Compound & Symmetry & Case & Theory & Remark & Result \\
\hline
the Pd vacancy on Pd/Si-terminated Fe2P-type Pd2Si(11-21) & - & top atoms shifted to the lowest form found in the cut's own cell & RPBE & the same calculation in r2SCAN missed its lab check on pure metals' adatoms; the crystal distorts easily, so it may depend on the cell; the path runs obliquely to this direction & migration energy along [11-2] 0.86 eV; activation energy for diffusion along [11-2] (formation + migration), stoichiometric crystal at 300 °C 1.45 eV; Em (⊥ [11-2]) 0.87 eV; diffusion activation energy normal to [11-2], including the defect formation energy, for the stoichiometric crystal at 300 °C 1.46 eV \\
AlH2(N(CH3)3)* → AlH2* + N(CH3)3* on the Ru(0001) surface & - & - & harmonic transition-state theory on RPBE//rev-vdW-DF2 & - & log10(kf/s⁻¹) at 200 °C 1.2; log10(kf/s⁻¹) at 300 °C 3.4; log10(kf/s⁻¹) at 400 °C 5.0; 300 °C reverse rate constant per site at unit coverages, log10(k/s⁻¹) 11.4 \\
zinc-blende AlAs & F-43m, No. 216 & O–H complex (O_As–H_i), Cs-symmetric defect, net charge 0 & PBEsol at r2SCAN's lattice & further local modes may be missing & length of the shortest H–Al bond at the defect center in a supercell of 64 lattice sites with single-k-point sampling 1.702 Å; average O–Al bond length (2 bonds of the defect O, 64-site supercell, single k-point) 1.876 Å \\
RuCpEt(CO)2 adsorbed on bare θ-TaN(0001), ending in Ta & - & molecular adsorbate, areal density 1.12 nm⁻² & r2SCAN+rVV10 & the surface is metastable, as it has a lower form; at best metastable, as a reacted form is lower in r2SCAN+rVV10 & shortest Ru(adsorbate)-Ta(surface) bond length 2.76 Å; shortest C(adsorbate)-Ta(surface) bond length 2.06 Å; shortest O(adsorbate)-Ta(surface) bond length 2.08 Å; shortest H(adsorbate)-Ta(surface) bond length 2.00 Å; largest Ru-C bond length change, adsorbed minus free molecule 0.320 Å; largest C-O bond length change, adsorbed minus free molecule 0.286 Å \\
diamond-cubic Ge & - & Mo in an interstitial position & G0W0 from r2SCAN + r2SCAN relaxation energies & an unsure finite-size correction; a lower state may be missing; spin-orbit coupling matters here, and is left out; less sure for a partly filled d or f shell; not converged with the cell's size; not checked against measurements & trap level Et − Ev (+/0) 0.42 eV \\
amorphous HfO2 with 6.7 OH/nm² & - & reaction O-H* + SiMe2(NMe2)2 → O-SiMe2(NMe2)* + HNMe2 (SiMe2(NMe2)2 = bis(dimethylamino)dimethylsilane), 1.19 nm² slab cell, gas phase at 10 Pa & transition-state theory on ωB97M-V//r2SCAN+rVV10 & not checked against measurements; one patch of a glass that a learned potential made; other bonds change too & −kB d ln k_des/d(1/T) of the gaseous product at 250 °C 0.50 eV; base-10 logarithm of the product desorption rate constant in s⁻¹ at 250 °C 11.8 \\
isolated Sb atom on defective free-standing ML 1H-TaS2 (one V_S, upper S sublayer) & - & - & r2SCAN+rVV10 on rev-vdW-DF2 geometries & this method missed its lab check; noisy, as this method makes the sheet falsely magnetic & −ΔE_ads at the most stable site, relative to the free atom 2.48 eV; transition-state energy relative to the isolated atom, for passage through the sheet 1.38 eV; ΔE at the most stable site, relative to an adatom on the defect-free sheet -0.67 eV; transition-state energy for passing through the sheet, relative to an adatom on the pristine sheet 3.19 eV \\
initially bare α-quartz SiO2(0001), closed by siloxane bridges, then modified (added HF: 0.7 per nm²) & - & recoil ejection of F from the surface, kick along the outward normal to the F atom, which has 1 F-Si bond to the surface and is outermost, 1.44 nm² cell at 0 K, one trajectory after a recoil of 8.162 eV & r2SCAN molecular dynamics & - & maximum restoring force on the F atom 5.28 eV/Å; F height change z − z0 at the peak restoring force 0.45 Å; trajectory angle to the surface normal upon detachment of the fluorine 16 degrees; lateral kinetic energy of the F atom as it clears the surface 0.05 eV; slab kinetic energy as the F atom clears the surface 0.35 eV; largest substrate-atom displacement u_max at the instant the emitted F gets clear 0.58 Å \\
clean cobalt (0001) surface & - & reaction [C2H3O2]* + Ru(tmm)(CO)3 → [C2H3O2]Ru(tmm)(CO)2* + CO (Ru(tmm)(CO)3 = tricarbonyl(trimethylenemethane)ruthenium) at a full inhibitor layer of acetic acid (bound by AcOH → C2H3O2* + ½ H2; 6.8 per nm²), less one molecule per cell,, 1.47 nm² slab cell, gas phase at 10 Pa & transition-state theory on optB88-vdW//r2SCAN+rVV10 & not checked against measurements; an upper limit; from a constrained structure, not a true saddle; the final products' energy is unknown; the true top may be higher; with estimated vibrations & log10 of the site-normalized net reaction rate in s⁻¹ at 150 °C, with competing channels neglected -12.6; log10 of the site-normalized net reaction rate in s⁻¹ at 250 °C, with competing channels neglected -10.5; log10 of the site-normalized net reaction rate in s⁻¹ at 350 °C, with competing channels neglected -9.0 \\
amorphous Al2O3 with 7.2 OH/nm² & - & H2O adsorbed on a full inhibitor layer of acetic acid (bound by AcOH + OH* → C2H3O2* + H2O; 5.4 per nm²), cell footprint 1.11 nm² & r2SCAN+rVV10 & one patch of a glass that a learned potential made; the slab has a lower form & nearest-neighbor distance from the molecule's O to surface Al 1.85 Å; nearest-neighbor distance from the molecule's H to surface O 1.51 Å; largest relative O–H bond length change (elongation) in the adsorbed molecule 6 %; sum of the Bader net atomic charges over the adsorbed molecule -0.08 e \\
homogeneous gas reaction in which AlCl3 and AlI3 swap ligands to yield AlCl2I and AlClI2 & - & - & r2SCAN-D4//ωB97X-D3(BJ) & not checked against measurements & enthalpy change of the reaction at 298 K 1.8 kJ/mol \\
gas-phase reaction Ru(chd)(CO)2 + Si(OH)2(OSiH3)2 → RuH(OSi(OH)(OSiH3)2)(chd)(CO)2 & - & second reactant: a molecular model of a geminal silanol; surface modeled: silica; chd: 1,3-cyclohexadiene & ωB97X-D3(BJ) & - & ΔS‡ (298 K, 1 bar, singlet path, vs. separated reactants) -214.7 J/(mol K); ZPE contribution to ΔH‡ relative to the separated reactants on the singlet surface -6.1 kJ/mol \\
O substituting for one Si atom at a depth of 0.4 Å in Sc-terminated ScSi(010) & - & axes c < a < b, O relaxes off the site & r2SCAN+rVV10 on rescaled rev-vdW-DF2 geometries & the same calculation in rev-vdW-DF2 missed its lab check on pure metals; metastable, as a structure with a displaced host atom lies lower & energy to replace one silicon atom with oxygen, using gaseous H2O minus H2 as the source and solid silicon as the sink -0.47 eV; segregation energy ΔE_seg referenced to a like site 5.4 Å beneath the surface (negative values favour this site) -0.53 eV \\
thermal ALD of Ni2Si on Ni-terminated δ-Ni2Si(100) (axes b < a < c) from Ni(dmap)2, then SiH4, then H2 & - & doses: 10 Pa for 2 s then 100 Pa for 10 s then 100 Pa for 10 s, with 5 s purges, dmap: 1-dimethylamino-2-propoxide & a mean-field microkinetic model on rev-vdW-DF2 (worse than guessing on published processes) & this model missed its lab check; growth from the precursor alone may be false; the model has no sink for the precursor's carbon, so any that stays limits growth; saturation is unsure, as dense layers rebuild the surface; self-limited growth, off the film's composition, with solid Si3N4 favoured; may be a numerical spike & net areal density of Ni atoms added per cycle at 100 °C 0.15 atoms/nm²; net areal density of Si atoms added per cycle at 100 °C 0.31 atoms/nm² \\
fluorinated wurtzite ZnO(10-10), with 11.9 F per nm² & - & Cl atom (bonded to 3 Zn of the surface) of reacted MoO2Cl2 (split into ClMoO2 (on F, O and Zn) and Cl (on Zn)), areal coverage of 0.75 per square nanometer & HSE06 ΔSCF on r2SCAN+rVV10 geometries & its lab check passed, but had no case like this; the surface is metastable, as it has a lower form; other products may be lower & Cl 2p3/2 BE (vs. E_vac of the adsorbate-free surface, one-point calibration to experiment) 206.11 eV \\
SiCl4 adsorbed on Ru/Si-terminated CsCl-type RuSi(110) & - & - & detailed balance with unit sticking on optB88-vdW//rev-vdW-DF2 & the same calculation in rev-vdW-DF2 missed its lab check on binding energies & log10(k_des/s⁻¹) at 200 °C 10.8; log10(k_des/s⁻¹) at 300 °C 11.6; log10(k_des/s⁻¹) at 400 °C 12.1 \\
gaseous NiCl2(py) & - & name: dichloro(pyridine)nickel & r2SCAN-D4//ωB97X-D3(BJ) & not checked against measurements; a ground state's spin is unsure & IE_ad 9.31 eV \\
Mo(C2H5)F3 adsorbed on the Mo(110) surface & - & - & rev-vdW-DF2 & - & intramolecular C–C bond length of the adsorbed species 1.53 Å; maximum Mo–F bond distance in the adsorbate 2.09 Å \\
non-crystalline In-Zn oxide of metal composition In:Zn = 1:2 & - & O atom (neighbours Zn at 1.95 Å (which has 4 O), Zn at 2.03 Å (5 O), In at 2.11 Å (4 O), In at 2.23 Å (6 O); 3.04 Å from the defect) at an O vacancy (charge +1; the missing O was bonded to 2 In and 2 Zn; nearest metals In at 2.0 Å, Zn at 2.3 Å, Zn at 2.5 Å, In at 2.7 Å and Zn at 3.2 Å) & HSE06 on r2SCAN geometries & not checked against measurements; a learned potential made the glass; it may ionize in a larger cell; this form is never the stable one in HSE06 & ¹⁷O a_iso -54.7 MHz; smallest-magnitude ¹⁷O A-tensor principal component -43.0 MHz; intermediate-magnitude principal value of the ¹⁷O hyperfine tensor -43.3 MHz; largest-magnitude principal value of the ¹⁷O hyperfine tensor -77.9 MHz \\
second transition state in the aqueous cleavage of the In-O bond of In(OH)F(H2O)-OIn(OH)2(H2O) (a cluster model of In2O3) by H2O2 (keeping its O-O bond) & - & 3 further explicit waters, etchant at 1 mol/L, a path on which the metal first binds the new group; at this point: H transfer & B3LYP-D4/C-PCM & - & interatomic distance r(In-O) for the bond to the departing group 2.174 Å; magnitude of the unstable-mode frequency 258 1/cm \\
the gas-phase dissociation HfCl2(OMe) → HfCl2 + OCH3 & - & - & B2GP-PLYP-D3(BJ)//ωB97X-D3(BJ) & not checked against measurements; spin-contaminated & bond dissociation energy D_0 5.37 eV \\
β-Si3N4(0001) with 6.0 OH and 6.0 NH per nm² & - & tricarbonyl(trimethylenemethane)ruthenium adsorbed on a full inhibitor layer of (dimethylamino)trimethylsilane (bound by SiMe3(NMe2) + H* → SiC3H9* + C2H7N; 2.0 per nm²), 1.50 nm² cell, gas at 10 Pa & transition-state theory on HSE06-D3(BJ)//r2SCAN+rVV10 & not checked against measurements; the slab has a lower form; with estimated vibrations & log₁₀ of the equilibrium fractional surface coverage of the undissociated molecule at 250 °C, reactions excluded -10.0 \\
Mg single atom on divacancy-defective freestanding h-BN monolayer & - & - & r2SCAN+rVV10 & not checked against measurements; leaving the opening costs more & ΔE‡ for passage through the sheet, relative to the landing site 0.19 eV \\
Ag_3 cluster on monolayer WSe2 & - & lowest-energy geometry found, no chemical reaction with the support & rev-vdW-DF2 & the same calculation in r2SCAN+rVV10 missed its lab check; a cluster changed between flat and heaped in this method & cluster binding energy per atom vs. separated adatoms on the surface (positive = bound) 0.72 eV; energy to remove one atom from the cluster as an isolated adatom 0.93 eV; formation energy per atom relative to the bulk metal 1.46 eV; per-atom atomisation energy of the adsorbed cluster into gas-phase atoms, leaving the clean slab 1.30 eV \\
bare W(110) & - & reaction Ru(tmm)(CO)3 → Ru(tmm)(CO)2* + CO* (Ru(tmm)(CO)3 = tricarbonyl(trimethylenemethane)ruthenium) at a full inhibitor layer of butanal (bound by butanal → C4H7O* + ½ H2; 4.0 per nm²), less one molecule per cell,, 1.48 nm² cell, gas at 10 Pa & transition-state theory on r2SCAN+rVV10 & not checked against measurements; from a constrained structure, not a true saddle; the inhibitors move aside, over an unknown barrier; the rate leaves out the wait in a deeper state, so may be far too fast; the top may be a constrained point on the way into the layer; with estimated vibrations & Arrhenius activation energy of the reaction from the adsorbed state at 250 °C 0.98 eV; log₁₀ of the Arrhenius prefactor for the surface reaction starting from the adsorbed state, in s⁻¹, at 250 °C 13.5; log10 of the surface reaction rate constant relative to the adsorbed state, k in s⁻¹, T = 250 °C 4.0; log10 of the rate constant of the reverse reaction in s⁻¹ at 250 °C -14.0; log10 of the reaction probability per surface collision at 250 °C -6.1 \\
hexagonal LiPt & P-6m2, No. 187 & - & r2SCAN + SOC + Boltzmann transport & the same calculation in r2SCAN missed its lab check & phonon-limited electrical resistivity along a at 295 K 4.23 uOhm cm; phonon-limited electrical resistivity along c at 295 K 14.0 uOhm cm; ρph,avg at 295 K (average over directions) 5.51 uOhm cm \\
gas-phase reaction Al(Me-amd)(CH3)2 → Al(CH3)3 + CH3NCNCH3 & - & Me-amd: N,N'-dimethylacetamidinate & transition-state theory on r2SCAN-D4//PBE0-D3(BJ) with Lindemann falloff & the same calculation in ωB97M-V missed its lab check on main-group rates; the saddle lies below the separated products; a bond opens before this saddle, over an unknown barrier & log10 of an upper bound on the rate constant in s⁻¹ at 300 °C, in 100 Pa of N2 -7.4 \\
amorphous In-Ga-Zn oxide (In:Ga:Zn = 1:3:6) & - & O atom (of a hydroxyl; neighbours Zn at 1.94 Å (which has 3 O), Zn at 2.01 Å (4 O), Zn at 2.15 Å (4 O); H at 0.994 Å; 0.99 Å from the defect) at interstitial H (charge +1; as a hydroxyl; nearest metals Zn at 2.4 Å, Zn at 2.5 Å, Zn at 2.5 Å, Zn at 2.6 Å and Ga at 2.8 Å), 1 eV broadening, energy scale calibrated to ZnO's measured peak & r2SCAN with half a core hole & not checked against measurements; a learned potential made the glass & O K-edge XAS peak cross-section (1st of 2 peaks) 0.87 Mb; X-ray absorption cross-section σ at the 2nd of 2 O K-edge peaks 1.69 Mb \\
perovskite SrTiO3 with 3 Ba for Sr in 4 formula units & - & lowest arrangement found, (001) film at +2% biaxial strain, space group Pmm2, pseudocubic axes a ≤ b & DFT (LDA) & the same calculation in r2SCAN+rVV10 missed its lab check; for one orientation of the dopants; the cell is polar, so this may be a frozen ferroelectric's response; r2SCAN+rVV10 missed a lab check of how strain shifts anatase's soft mode; omits the quantum motion that keeps real SrTiO3 non-polar & soft phonon frequency for polarization along a 81 1/cm; soft phonon frequency for polarization along b 81 1/cm; wavenumber of the soft transverse optical phonon polarised along c 132 1/cm; fraction of the a-axis ionic permittivity due to the soft mode 0.10; soft-mode share of the b-axis lattice permittivity 0.10; relative weight of the soft mode in the phonon part of the permittivity (E ∥ c) 0.10 \\
aqueous reaction Si(NH2)2F-NHSiH3 + F⁻ (Si–N cleavage, SiN_x cluster model) & - & associative pathway, 2 additional explicit waters, etchant concentration 1 mol/L & LC-ωPBE-D3(BJ)/SMD//B3LYP-D4 & this method missed its lab check; ωB97M-V's Si-N barriers are far below those from measured etch rates & effective activation Gibbs energy at 25 °C (maximum rise above the lowest preceding minimum, reactants and off-path minima included) 77.4 kJ/mol; log10 of the per-bond transition state theory rate in s⁻¹ at 25 °C in 1 M etchant -0.8 \\
gas-phase dissociative ionization e⁻ + AlMe2(OPh) → AlMe2 + OPh⁺ + 2 e⁻ & - & - & ωB97M-V//ωB97X-D3(BJ) & not checked against measurements & minimum energy thermochemically required for the reaction at 0 K 13.00 eV \\
Si(001)/SiO2/HfO2 structure with aluminum incorporated in the gate dielectric & - & Si dangling bond (backed by two Si and one O) (charge +1; 1.0 Å into the Si from the Si/SiO2 interface at the channel's upper face; nearest its centre are Si at 0.0 Å, O at 1.6 Å and Si at 2.3 Å) in a stack & PBEsol on HSE06 geometries & atoms' shifts narrowly missed their lab check; one small model of the interface & defect-induced initial-state ΔEB(Si 2p) for one atom at a distance of 0.0 Å from the defect center 1.45 eV; defect-induced initial-state ΔEB(O 1s) for one atom at a distance of 1.6 Å from the defect center 0.99 eV; defect-induced ΔEB(Si 2p) (initial state, averaged over 2 atoms 2.3 Å from the defect center) 0.71 eV; defect-induced initial-state ΔEB(Si 2p) for one atom at a distance of 3.0 Å from the defect center 0.48 eV; defect-induced ΔEB(Si 2p) (initial state, averaged over 2 atoms 3.3 Å from the defect center) 0.50 eV; defect-induced ΔEB(Si 2p) (initial state, averaged over 3 atoms 3.8 Å from the defect center) 0.33 eV \\